Computed values

bare (111)-oriented iridium surface, F atom (bonded to N; one of 3 alike) of intact adsorbed NF3, coverage 0.98 per nm² by r2SCAN on r2SCAN+rVV10 geometries (remark: at best metastable, as a reacted form is lower) => F Bader charge (ground state) -0.28 e, Q_Bader of F (final state, incl. core-hole charge) 0.12 e, extra electrons in the adsorbate's Bader volumes with the core hole relative to the ground state (overestimate of charge transfer) 0.78